1. HfZrSnS6, sheet, +1.2% biaxial strain in its plane: r2SCAN calculated min. direct gap 1.401 eV
2. CoSe (cobalt(II) selenide) (P6_3/mmc), uniaxial strain ε = +1% along [0001]: PBEsol (remark: doubtful) average electron speed at the Fermi level 3.161 10⁵ m/s
3. AsNbO4 (P-4m2), keeping the SbNbO4 lattice: PBEsol average nearest-neighbor distance ⟨d_NN⟩ 2.032 Å, ⟨d⟩ from the As site to its 8 NNs 2.279 Å
4. Al2AsSb (P-4m2), (001) biaxial strain, ε_∥ = +2%, ε_⊥ = 0: PBE average nearest-neighbor distance ⟨d_NN⟩ 2.596 Å, minimum first-shell distance around As 2.564 Å, first-shell As bond distance (max.) 2.564 Å